NaTaSe2 [P63/mmc]
functional: hybrid DFT (HSE06)
calculated E_gap: 0.94 eV

ZrTi4N4 [I4/m]
functional: DFT (r2SCAN)
calculated E_gap: 0.00 eV

calcium orthovanadate [P21/c]
functional: DFT-PBEsol
calculated E_gap: 3.84 eV
expt.: Ca3V2O8 (R3c): optical gap = 3.5 eV (fundamental absorption boundary, optical absorption)

α-MgH2 [P42/mnm], start: HSE06
functional: GW (G0W0 from HSE06)
calculated E_gap: 6.54 eV

Nb5TcNi2B6 [Amm2]
functional: DFT (r2SCAN)
calculated E_gap: 0.00 eV

Mg2Cd2SeS3 [R3m]
functional: DFT (r2SCAN)
calculated E_gap: 1.76 eV

Li2Ca7Mg12P12S2 [P3m1]
functional: hybrid DFT (HSE06)
calculated E_gap: 1.45 eV

Sc4TiN5 [I4/m]
functional: DFT-PBEsol
calculated E_gap: 0.00 eV